[DFT (PBEsol)] Sc4CAs2 in I4/mmm, No. 139 (remark: without LO-TO splitting): top zone-centre optical mode = 636 1/cm
[SevenNet-0+D3(BJ) (machine-learned potential)] AgCdCO3H in P-6m2 (remark: without LO-TO splitting): top zone-centre optical mode = 1922 1/cm
[MACE-MPA-0 (machine-learned potential)] InCu2Ca in R-3m, No. 166 (remark: without LO-TO splitting): top zone-centre optical mode = 198 1/cm
[EAM (force field)] Ni2AgCu2 in I4mm (remark: without LO-TO splitting): top zone-centre optical mode = 265 1/cm
[PET-MAD-S 1.6+D3(BJ) (machine-learned potential)] GeBiSe in C2/m, No. 12 (remark: without LO-TO splitting): top zone-centre optical mode = 276 1/cm
[DFT (PBEsol)] Pb2NbTiAs2 in P4mm, No. 99 (remark: without LO-TO splitting): top zone-centre optical mode = 262 1/cm
[DFT (PBEsol)] Ti2FeTe4 in C2/m, No. 12 (remark: without LO-TO splitting): top zone-centre optical mode = 274 1/cm
[DFT (PBEsol)] ScHOSe in P21/m, No. 11 (remark: without LO-TO splitting): top zone-centre optical mode = 3407 1/cm
[MACE-MPA-0 (machine-learned potential)] Zn2CdMgTe4 in I-4m2, No. 119 (remark: without LO-TO splitting): top zone-centre optical mode = 149 1/cm
[DFT (PBEsol)] U2Nb in P6/mmm (remark: without LO-TO splitting): top zone-centre optical mode = 193 1/cm
[SevenNet-l3i5 (machine-learned potential)] WCo12 in Im-3 (remark: without LO-TO splitting): top zone-centre optical mode = 312 1/cm
[MACE-MPA-0 (machine-learned potential)] Ga2Ir2Fe2TiZr in P-4m2, No. 115 (remark: without LO-TO splitting): top zone-centre optical mode = 224 1/cm
[HSE06 hybrid DFT] Mn3W5 in I4/mmm, No. 139 (remark: doubtful; without LO-TO splitting): top zone-centre optical mode = 239 1/cm
[DFT (PBEsol)] ReNa3O4 in Imm2, No. 44 (remark: without LO-TO splitting): top zone-centre optical mode = 891 1/cm
[PET-OMat-S (machine-learned potential)] Zn2Hg4CdBeTe8 in Cm, No. 8 (remark: without LO-TO splitting): top zone-centre optical mode = 408 1/cm
[DFT (PBEsol)] GaAg7 in Pmmm, No. 47 (remark: without LO-TO splitting): top zone-centre optical mode = 185 1/cm
[MACE-MPA-0 (machine-learned potential)] CeK3As2S8 in P21/c, No. 14 (remark: without LO-TO splitting): top zone-centre optical mode = 406 1/cm
[BEEF-vdW] Hg2PdMg4 in R-3m, No. 166 (remark: without LO-TO splitting): top zone-centre optical mode = 228 1/cm
[MACE-MPA-0+D3(BJ) (machine-learned potential)] Lu2CaO4 in Fd-3m, No. 227 (remark: without LO-TO splitting): top zone-centre optical mode = 581 1/cm
[DFT-LDA] Ca2Ag5Al2 in P4/mmm (remark: without LO-TO splitting): top zone-centre optical mode = 349 1/cm
[HSE06 hybrid DFT] Ga4Ru3Mn in P4/mmm, No. 123 (remark: doubtful; without LO-TO splitting): top zone-centre optical mode = 246 1/cm
[MACE-MPA-0 (machine-learned potential)] NiPd4Mn4 in I4/mmm, No. 139 (remark: without LO-TO splitting): top zone-centre optical mode = 210 1/cm
[MACE-MPA-0 (machine-learned potential)] AlZrSc5Sn in Amm2 (remark: without LO-TO splitting): top zone-centre optical mode = 229 1/cm
[vdW-DF2] SnCu2Sb in P-6m2, No. 187 (remark: without LO-TO splitting): top zone-centre optical mode = 164 1/cm
[PET-OMat-S (machine-learned potential)] Fe2PdB in Cmcm, No. 63 (remark: without LO-TO splitting): top zone-centre optical mode = 512 1/cm
[PET-OMat-S (machine-learned potential)] MgLa4Ag2Zn in R-3m (remark: without LO-TO splitting): top zone-centre optical mode = 190 1/cm
[SevenNet-0 (machine-learned potential)] Al6IrSm in P4/mmm, No. 123 (remark: not the ground state; without LO-TO splitting): top zone-centre optical mode = 435 1/cm
[MACE-MPA-0 (machine-learned potential)] In2CO in R-3m, No. 166 (remark: without LO-TO splitting): top zone-centre optical mode = 499 1/cm
[rVV10] MnCoO2F2 in Cmmm, No. 65 (remark: not the ground state; without LO-TO splitting): top zone-centre optical mode = 653 1/cm
[PET-OMat-S (machine-learned potential)] CuMnS2 in R-3m, No. 166 (remark: without LO-TO splitting): top zone-centre optical mode = 433 1/cm
[PET-OMat-S (machine-learned potential)] Pd5Eu in P6/mmm, No. 191 (remark: without LO-TO splitting): top zone-centre optical mode = 251 1/cm
[r2SCAN meta-GGA] tetragonal PtS, (001)-plane biaxial strain: -0.75% (remark: without LO-TO splitting): top zone-centre optical mode = 474 1/cm